Simulation summary

1. polar orthorhombic (Pca21) HfO2 with Ce on 6.25% of the cation sites, (111) film at +2% biaxial strain, one quasi-random Hf30Ce2O64 cell, uniform polarization reversal with oxygen crossing the cation planes, through Pbcm: DFT (LDA) (remark: the same calculation in r2SCAN+rVV10 missed its lab check; real films switch at far lower fields) intrinsic coercive field from the maximum slope of the switching path, forward 18.9 MV/cm, Ec,int from the path's maximum slope, backward direction 19.6 MV/cm
2. vacancy-compensated Sr-doped Pca2₁ HfO₂, Sr on 3.12% of cation sites and vacancies on 1.56% of O sites, ε = -2% (biaxial), (001) film, Hf₃₁SrO₆₃ SQS supercell, uniform P reversal, spacer and polar layers trading places: DFT-r2SCAN (remark: the same calculation in r2SCAN+rVV10 missed its lab check; real films switch at far lower fields) intrinsic coercive field from the maximum slope of the switching path, forward 16.1 MV/cm, Ec,int from the path's maximum slope, backward direction 15.0 MV/cm
3. wz-AlN:Zn,Ti with 12.5% Zn and 12.5% Ti as percentages of all cation sites, zero stress, single Al₃₆Zn₆Ti₆N₄₈ SQS, homogeneous polarization switching via the nonpolar h-BN-like phase: DFT-r2SCAN (remark: the same calculation in r2SCAN+rVV10 missed its lab check; real films switch at far lower fields) intrinsic coercive field from the maximum slope of the switching path, forward 22.4 MV/cm, Ec,int from the path's maximum slope, backward direction 22.5 MV/cm
4. vacancy-compensated Ba-doped Pca2₁ ZrO₂, Ba on 3.12% of cation sites and vacancies on 1.56% of O sites, film orientation (001), biaxial strain -1%, one Zr₃₁BaO₆₃ SQS, switching path: uniform, via Pbcm, oxygen through the cation planes: DFT (LDA) (remark: the same calculation in r2SCAN+rVV10 missed its lab check; real films switch at far lower fields) intrinsic coercive field from the maximum slope of the switching path, forward 19.5 MV/cm, Ec,int from the path's maximum slope, backward direction 16.6 MV/cm